Calculated properties

r²SCAN predicts that alpha-PbO2-type zinc fluoride has a ⟨q<sub>Bader</sub>⟩(Zn) of 1.53 e and a ⟨q<sub>Bader</sub>⟩(F) of -0.77 e.

r2SCAN+rVV10 predicts that C28H24CoN6O8 [P-1] has an effective mass of electrons of 21.00 m₀.

r²SCAN predicts that NiP<sub>2</sub>Sr<sub>2</sub> [No. 12] has a d<sub>NN</sub>(Ni–P) of 2.23 Å and a d<sub>NN</sub>(Sr–P) of 3.07 Å.

r²SCAN predicts that CaSn [No. 63] has a Ca 3d partial density of states at the Fermi level per eV per Ca atom of 0.37, a Sn 5s partial density of states at the Fermi level per eV per Sn atom of 0.030 and a Sn 5p partial density of states at the Fermi level per eV per Sn atom of 0.31.

r²SCAN predicts that SrRuRhP2 [I-4m2] has a calculated E<sub>gap</sub> of 0.00 eV.

r²SCAN predicts that Al<sub>2</sub>Ir<sub>3</sub>Nb [No. 123] has a N(E<sub>F</sub>) including spin-orbit coupling of 0.28 per eV per atom and a cohesive energy including spin-orbit coupling of 6.37 eV/atom.

r²SCAN gives Al<sub>9</sub>CaRh<sub>2</sub> [No. 191] a ρ × λ (worst axis) of 37.0 ×10⁻¹⁶ Ω m².

r²SCAN predicts that Bi<sub>2</sub>MgO<sub>6</sub>Sn [No. 146] has a conduction-band effective mass parallel to the ab plane of 0.89 m₀ and an electron effective mass along c of 0.58 m₀.

r²SCAN predicts that AuPtY<sub>2</sub> [No. 225] has a volume-normalised absorption cross-section of a small spherical particle in water over 400–700 nm of 30 μm²/μm³ and a volume-normalised absorption cross-section of a small spherical particle in water over 700–1350 nm of 6.8 μm²/μm³.

r²SCAN predicts that MnNiPd<sub>3</sub> [No. 63] has a calculated E<sub>gap</sub> of 0.00 eV.

r²SCAN predicts that LaSc2Cu [P4/mmm] has a ⟨V<sub>Bader</sub>⟩(La) of 35.2 Å3, a ⟨V<sub>Bader</sub>⟩(Sc) of 16.2 Å3 and a ⟨V<sub>Bader</sub>⟩(Cu) of 27.3 Å3.

r²SCAN gives Ir<sub>2</sub>NbNi<sub>4</sub>Ta [No. 38] a number of electrons in occupied 5d states per Ir atom of 7.9 and an iridium 5d band centre (filled states only, Fermi level at zero) of -3.87 eV.